## TiRh₅(100) surface (space group Cmmm), 7.6 Å slab
DFT-HSE06 results
computed Eg: 0.00 eV

## CsNaMgO2 (space group C2/c), (110) surface, 10.0 Å film
r²SCAN+rVV10 results
computed direct gap Eg,dir: 1.900 eV

## WAlO₄ (space group C2/m), Ir incorporated on the W sublattice (Ir_W), 1-in-6 replacement
DFT-PBEsol results
substitution energy: 4.41 eV

## ZrMoO₄(100) surface (space group Cmmm), 6.7 Å slab
DFT-r2SCAN results
density of states within about 0.2 eV of the Fermi energy: 0.252 states/eV per atom
spin polarisation near the Fermi level: 100 %
maximum site-projected spin moment: 1.150 μB